Crystal; Space group; Functional; Remark; Result
Ba2Sn8Bi; P-1, #2; DFT-r2SCAN; -; "elastic stiffness C24 4.5 GPa; elastic stiffness C25 0.8 GPa; elastic stiffness C26 1.8 GPa; elastic stiffness C34 2.4 GPa; elastic stiffness C35 -2.7 GPa; elastic stiffness C36 -1.6 GPa"
LaMgGa2Al; I-4m2, #119; DFT-r2SCAN; -; "elastic stiffness C11 126 GPa; elastic stiffness C12 38.4 GPa; elastic stiffness C13 45.7 GPa; elastic stiffness C33 108 GPa; elastic stiffness C44 46.4 GPa; elastic stiffness C66 54.8 GPa"
La2InAl3; Fmmm; DFT-r2SCAN; -; "elastic stiffness C11 79.3 GPa; elastic stiffness C12 32.9 GPa; elastic stiffness C13 32.9 GPa; elastic stiffness C22 146 GPa; elastic stiffness C23 40.1 GPa; elastic stiffness C33 146 GPa"
La2NiS; Cmcm, #63; DFT-r2SCAN; -; "elastic stiffness C11 99.3 GPa; elastic stiffness C12 23.7 GPa; elastic stiffness C13 71.2 GPa; elastic stiffness C22 74.1 GPa; elastic stiffness C23 47.6 GPa; elastic stiffness C33 105 GPa"
Y2Zn2Ga; C2/m, #12; DFT-r2SCAN; -; "elastic stiffness C11 109 GPa; elastic stiffness C12 59.0 GPa; elastic stiffness C13 41.9 GPa; elastic stiffness C22 116 GPa; elastic stiffness C23 55.9 GPa; elastic stiffness C33 115 GPa"
C16H20N4O4; P-1; r2SCAN+rVV10; -; "elastic stiffness C45 3.2 GPa; elastic stiffness C46 -1.3 GPa; elastic stiffness C56 -1.3 GPa"
Sc2Rh2O7; Fd-3m, #227; DFT-r2SCAN; -; "elastic stiffness C11 385 GPa; elastic stiffness C12 141 GPa; elastic stiffness C44 82.9 GPa"
ν-samarium borate; -; DFT-r2SCAN; -; "elastic stiffness C11 256 GPa; elastic stiffness C12 91.3 GPa; elastic stiffness C13 74.9 GPa; elastic stiffness C22 245 GPa; elastic stiffness C23 51.7 GPa; elastic stiffness C33 241 GPa"
Lu2Mo4O15; P21/c, #14; DFT-r2SCAN; -; elastic stiffness C46 -6.3 GPa
C4H10I3NZr; P-1; r2SCAN+rVV10; -; "elastic stiffness C24 0.2 GPa; elastic stiffness C25 -0.3 GPa; elastic stiffness C26 -0.1 GPa; elastic stiffness C34 1.6 GPa; elastic stiffness C35 -2.8 GPa; elastic stiffness C36 -0.4 GPa"
Ba2Pd5Ga4; Fmmm; DFT-r2SCAN; -; "elastic stiffness C11 135 GPa; elastic stiffness C12 54.8 GPa; elastic stiffness C13 77.5 GPa; elastic stiffness C22 78.6 GPa; elastic stiffness C23 69.3 GPa; elastic stiffness C33 130 GPa"
BaSr2Zn2; C2/c; DFT-r2SCAN; -; "elastic stiffness C11 19.4 GPa; elastic stiffness C12 12.7 GPa; elastic stiffness C13 5.8 GPa; elastic stiffness C22 31.4 GPa; elastic stiffness C23 13.9 GPa; elastic stiffness C33 33.5 GPa"
Ca5TaN4F2; Amm2, #38; DFT-r2SCAN; -; "elastic stiffness C44 25.0 GPa; elastic stiffness C55 22.2 GPa; elastic stiffness C66 37.9 GPa"
TlInSiS4; Pnma, #62; r2SCAN+rVV10; elastically unstable; "elastic stiffness C44 1.5 GPa; elastic stiffness C55 10.8 GPa; elastic stiffness C66 -0.7 GPa"
KDy(C2O4)(SO4)·H2O; P21/c; r2SCAN+rVV10; -; elastic stiffness C46 4.5 GPa
C5H11O6P; P-1, #2; r2SCAN+rVV10; -; "elastic stiffness C11 24.0 GPa; elastic stiffness C12 9.7 GPa; elastic stiffness C13 11.2 GPa; elastic stiffness C22 17.6 GPa; elastic stiffness C23 11.1 GPa; elastic stiffness C33 24.1 GPa"
ditellurium pentoxide; P21, #4; DFT-r2SCAN; -; "elastic stiffness C44 30.7 GPa; elastic stiffness C55 21.4 GPa; elastic stiffness C66 112 GPa; elastic stiffness C15 -9.4 GPa; elastic stiffness C25 -7.8 GPa; elastic stiffness C35 -14.6 GPa"
Cu2NiO4; C2/m, #12; r2SCAN+U; elastically unstable; "elastic stiffness C44 -124 GPa; elastic stiffness C55 28.0 GPa; elastic stiffness C66 29.8 GPa; elastic stiffness C15 -10.0 GPa; elastic stiffness C25 8.4 GPa; elastic stiffness C35 -20.8 GPa"
CaC2O4·3H2O; P-1; r2SCAN+rVV10; -; "elastic stiffness C11 58.4 GPa; elastic stiffness C12 18.1 GPa; elastic stiffness C13 22.6 GPa; elastic stiffness C22 45.8 GPa; elastic stiffness C23 26.7 GPa; elastic stiffness C33 71.6 GPa"
NiZn5; P-62m, #189; DFT-r2SCAN; -; "elastic stiffness C11 162 GPa; elastic stiffness C12 94.3 GPa; elastic stiffness C13 88.1 GPa; elastic stiffness C33 218 GPa; elastic stiffness C44 61.5 GPa"
Y2NiCu3; Pmm2, #25; DFT-r2SCAN; -; "elastic stiffness C11 100 GPa; elastic stiffness C12 68.2 GPa; elastic stiffness C13 69.2 GPa; elastic stiffness C22 137 GPa; elastic stiffness C23 109 GPa; elastic stiffness C33 137 GPa"
MnPt4Al3; R-3m, #166; DFT-r2SCAN; -; "elastic stiffness C11 293 GPa; elastic stiffness C12 160 GPa; elastic stiffness C13 131 GPa; elastic stiffness C33 231 GPa; elastic stiffness C44 35.7 GPa; elastic stiffness C14 -33.9 GPa"
AgBi4F13; I-4, #82; DFT-r2SCAN; -; elastic stiffness C16 2.9 GPa
Zr2PtCu; P21/m; DFT-r2SCAN; -; "elastic stiffness C44 77.6 GPa; elastic stiffness C55 28.6 GPa; elastic stiffness C66 83.6 GPa; elastic stiffness C15 37.2 GPa; elastic stiffness C25 -10.5 GPa; elastic stiffness C35 -8.2 GPa"